We ran DFT-PBEsol on Hf2 Mn2 Si4 V1 Zr1 [Cm] (+2.4% uniaxial strain along [010], other dimensions held) (remark: doubtful: the average over energy may be far from the value at the Fermi level itself, and can even change the other way) and found that its DOS within ~0.2 eV of E_F is 0.743 states/eV per atom.
When Ca2 O4 Re1 [I4/mmm] is calculated with DFT-r2SCAN, the DOS within ~0.2 eV of E_F is 0.263 states/eV per atom.
We ran DFT-PBEsol on Ag2 Al4 Ir1 Pt1 [P4mm] and found that its DOS within ~0.2 eV of E_F is 0.298 states/eV per atom, its Voigt–Reuss–Hill shear modulus is 42.03 GPa, its modulus of elasticity (Hill average) is 114.7 GPa, its elastic stiffness coefficient c11 is 220.2 GPa, its elastic stiffness coefficient c12 is 101.0 GPa and its elastic stiffness coefficient c13 is 124.6 GPa.
When Mg4PbP2As2 [P4/mmm] is calculated with DFT-r2SCAN (remark: doubtful: the average over energy may be far from the value at the Fermi level itself, and can even change the other way), the DOS within ~0.2 eV of E_F is 0.606 states/eV per atom.